formula; case; theory; remark; result
reaction Si(OH)F2-SiH3 + HF (Si-Si cleavage, aqueous, Si cluster model); 3 further explicit waters, etchant at 1 mol/L, an alternative to the lowest path found, associative path; LC-ωPBE-D3(BJ)/SMD//B3LYP-D4; this method missed its lab check; Gibbs energy barrier at 25 °C (largest rise from the reactants or any minimum reached first) 115.1 kJ/mol
cleavage of the Zn–O bond of the Zn(OH)(H2O)2–OGa(OH)2(H2O) cluster by HF in aqueous solution (model of In, Ga, Zn or Sn oxide, e.g. IGZO or ITO); 3 further explicit waters, etchant at 1 mol/L, a path on which the metal first binds the new group; LC-ωPBE-D3(BJ)/SMD//B3LYP-D4; "this method missed its lab check; the metal has fewer neighbors than in many solids, so may react far more easily than its film; the metal may hold too few waters; ωB97M-V's barriers on metals are below measured ones; forms with a further bridge, which can be much lower, were left out"; "Gibbs energy barrier at 25 °C (largest rise from the reactants or any minimum reached first) 28.0 kJ/mol; log10 of the Eyring rate per bond in s⁻¹ (25 °C, 1 mol/L of etchant) 7.9"
oxidation of the Ge–Si bond in Ge(OSiH3)3-SiH3 (a cluster model of SiGe beneath its native oxide) by HO2⁻ in aqueous solution; 3 further explicit waters, etchant at 1 mol/L, an alternative to the lowest path found, multistep oxidation; LC-ωPBE-D3(BJ)/SMD//B3LYP-D4; "this method missed its lab check; rough, as a constrained structure stands in for a saddle; the vibrations don't confirm a saddle; ωB97M-V's barriers for Ge and SiGe are far above those from measured etch rates"; Gibbs energy barrier at 25 °C (largest rise from the reactants or any minimum reached first) 92.0 kJ/mol
the aqueous cleavage of the Ge-H bond of Ge(SiH3)3-H (a cluster model of SiGe) by water; 3 further explicit waters, in pure water, direct path with no adduct; LC-ωPBE-D3(BJ)/SMD//B3LYP-D4; "this method missed its lab check; ωB97M-V's barriers for Ge and SiGe are far above those from measured etch rates"; "Gibbs energy barrier at 25 °C (largest rise from the reactants or any minimum reached first) 199.3 kJ/mol; log10 of the Eyring rate per bond in s⁻¹ (25 °C, in pure water) -22.1"
Si–Si bond oxidation in SiH2(OH)-SiH2SiH3 (Si cluster model) by aqueous HO2⁻; 3 further explicit waters, etchant at 1 mol/L, multistep oxidation; PBE0-D3(BJ)/SMD//B3LYP-D4; this method missed its lab check; "Gibbs energy barrier at 25 °C (largest rise from the reactants or any minimum reached first) 31.9 kJ/mol; log10 of the Eyring rate per bond in s⁻¹ (25 °C, 1 mol/L of etchant) 7.2"
aqueous cleavage of the Si-O bond of Si(OH)2-O in the ring Si(OH)2O(Si(OH)2O) (a cluster model of strained SiO2) by acid hydrolysis with H3O⁺; 3 further explicit waters, etchant at 1 mol/L, an alternative to the lowest path found, associative path; PBE0-D3(BJ)/SMD//B3LYP-D4; "this method missed its lab check; probably too high, as the hydronium must stay beside the bond"; Gibbs energy barrier at 25 °C (largest rise from the reactants or any minimum reached first) 55.2 kJ/mol
wet-etch step in which F⁻(aq) cleaves the Ge-Ge bond of Ge(SiH3)2(OH)-GeH3 (cluster model of SiGe); 3 further explicit waters, etchant at 1 mol/L, direct path with no adduct; LC-ωPBE-D3(BJ)/SMD//B3LYP-D4; "this method missed its lab check; ωB97M-V's barriers for Ge and SiGe are far above those from measured etch rates"; "Gibbs energy barrier at 25 °C (largest rise from the reactants or any minimum reached first) 145.5 kJ/mol; log10 of the Eyring rate per bond in s⁻¹ (25 °C, 1 mol/L of etchant) -12.7"
attack of aqueous NH3 on Si(SiH3)3–H (molecular model of Si) with Si–H bond rupture; 3 further explicit waters, etchant at 1 mol/L, an alternative to the lowest path found, direct path with no adduct; DLPNO-CCSD(T)/CBS//B3LYP-D4 plus ωB97M-V/SMD solvation; this method missed its lab check; Gibbs energy barrier at 25 °C (largest rise from the reactants or any minimum reached first) 178.3 kJ/mol
Ge–O bond cleavage in GeCl3-OGeH3 (a cluster model of GeO2) by HF2⁻ in aqueous solution; 3 further explicit waters, etchant at 1 mol/L, associative path; r²SCAN-D4/SMD//B3LYP-D4; "this method missed its lab check; rough, as its top isn't a saddle"; "Gibbs energy barrier at 25 °C (largest rise from the reactants or any minimum reached first) 40.5 kJ/mol; log10 of the Eyring rate per bond in s⁻¹ (25 °C, 1 mol/L of etchant) 5.7"
the aqueous cleavage of the Si-O bond of SiF3-OPO(OH)2 (a cluster model of phosphosilicate glass) by HF with H3O⁺; 3 further explicit waters, etchant at 1 mol/L, its parts already together, associative path; ωB97M-V/SMD//B3LYP-D4; this method missed its lab check; "Gibbs energy barrier at 25 °C (largest rise from the reactants or any minimum reached first) 28.4 kJ/mol; log10 of the Eyring rate per bond in s⁻¹ (25 °C, 1 mol/L of preassociated etchant) 7.8"
the aqueous cleavage of the Si-O bond of Si(OH)2F-OSiH3 (a cluster model of SiO2) by water (helped by acetic acid); 3 further explicit waters, etchant at 1 mol/L, associative path; PBE0-D3(BJ)/SMD//B3LYP-D4; this method missed its lab check; "Gibbs energy barrier at 25 °C (largest rise from the reactants or any minimum reached first) 56.8 kJ/mol; log10 of the Eyring rate per bond in s⁻¹ (25 °C, 1 mol/L of etchant) 2.8"
Si-O bond breaking by H2F3⁻ in the water-solvated Si(CH3)3-OSiH3 cluster model of a low-permittivity organosilicate; 3 further explicit waters, etchant at 1 mol/L, an alternative to the lowest path found, associative path; PBE0-D3(BJ)/SMD//B3LYP-D4; this method missed its lab check; Gibbs energy barrier at 25 °C (largest rise from the reactants or any minimum reached first) 88.8 kJ/mol
reaction of F⁻ with the SiGe oxide cluster model GeF3-OSiH3 that breaks the Ge–O bond in aqueous solution; 3 further explicit waters, etchant at 1 mol/L, an alternative to the lowest path found, associative path; PBE0-D3(BJ)/SMD//B3LYP-D4; "this method missed its lab check; rough, as a constrained structure stands in for a saddle"; Gibbs energy barrier at 25 °C (largest rise from the reactants or any minimum reached first) 41.0 kJ/mol
reaction of the Cl⁻ anion with Ga(OH)2(H2O)–OGa(OH)2(H2O) (model compound for Ga2O3) that cleaves the Ga–O linkage in water; 3 further explicit waters, etchant at 1 mol/L, a path on which the metal first binds the new group; r²SCAN-D4/SMD//B3LYP-D4; "this method missed its lab check; the metal has fewer neighbors than in many solids, so may react far more easily than its film; the metal may hold too few waters; ωB97M-V's barriers on metals are below measured ones; forms with a further bridge, which can be much lower, were left out"; "Gibbs energy barrier at 25 °C (largest rise from the reactants or any minimum reached first) 23.4 kJ/mol; log10 of the Eyring rate per bond in s⁻¹ (25 °C, 1 mol/L of etchant) 8.7"
Si–N bond rupture upon H3PO4 attack on the silicon nitride model compound Si(NHSiH3)2(OH)-NHSiH3 in aqueous media; 3 further explicit waters, etchant at 1 mol/L, associative path; ωB97M-V/SMD//B3LYP-D4; "this method missed its lab check; the vibrations don't confirm a saddle; ωB97M-V's Si-N barriers are far below those from measured etch rates"; "Gibbs energy barrier at 25 °C (largest rise from the reactants or any minimum reached first) 43.0 kJ/mol; log10 of the Eyring rate per bond in s⁻¹ (25 °C, 1 mol/L of etchant) 5.3; log10 of the second-order Eyring rate constant per bond in L mol⁻¹ s⁻¹ (25 °C, dilute limit) 5.3"
cleavage by aqueous HF of the Si-O bond of the SiF2-O unit in cyclic SiF2O(SiH2O) (a model cluster for strained SiO2); 3 further explicit waters, etchant at 1 mol/L, a second alternative to the lowest path found, associative path; DLPNO-CCSD(T)/CBS//B3LYP-D4 plus ωB97M-V/SMD solvation; "this method missed its lab check; rough, as a constrained structure stands in for a saddle"; Gibbs energy barrier at 25 °C (largest rise from the reactants or any minimum reached first) 40.1 kJ/mol